Computed values

Calculations on an O atom (neighbours Ga at 1.90 Å (which has 3 O), Zn at 1.97 Å (4 O), In at 2.14 Å (5 O); 1.94 Å from the defect) at an O vacancy holding one H (charge -1; as H on metal; the missing O was bonded to 3 Ga; nearest metals Ga at 1.9 Å, Ga at 2.4 Å, Ga at 2.5 Å, Ga at 2.7 Å and Zn at 3.4 Å) in a-InGaZnO4 model prepared by cooling at 3 K/ps with LAK ΔSCF on r²SCAN geometries (remark: not checked against measurements; a learned potential made the glass; it may ionize in a larger cell; metals trap two of the electrons, and in HSE06 such forms are almost never as stable as charge +1; without the cell's charged background, about 0.2 eV higher per unit of positive charge) yield an EB(O 1s) − ⟨EB(O 1s, defect-free film)⟩ of -0.86 eV.